Calculated properties

Compound & Symmetry & Case & Theory & Result \\
\hline
TiMoGe2Si2 & Amm2 & -2% uniaxial strain along [001] & CHGNet 0.3.0 (machine-learned potential) & volume 14.9 Å³/atom \\
Sr4ZnS5 & I4/mmm & - & hybrid DFT (HSE06) & electron band mass 0.35 m0 \\
In3AlAs2Sb2 & Cmm2 & - & DFT (r2SCAN) & volume 30.2 Å³/atom \\
ZnAlAsSe & R3m & - & r²SCAN-L & directional harmonic mean hole mass ⟨1/mh*⟩⁻¹ 0.285 m0 \\